DFT results

| Formula | Symmetry | Case | Functional | Theoretical E_g^dir [eV] |
|---|---|---|---|---|
| BaSn2O3 | C2/c | at 1 GPa | r²SCAN | 1.836 |